formula  space group  functional  Ga-projected mean phonon frequency [cm-1]  Al-projected mean phonon frequency [cm-1]  P-projected mean phonon frequency [cm-1]  O-projected mean phonon frequency [cm-1]
ordered Ga0.5Al0.5PO4  C2, monoclinic  DFT-r2SCAN  252  487  661  534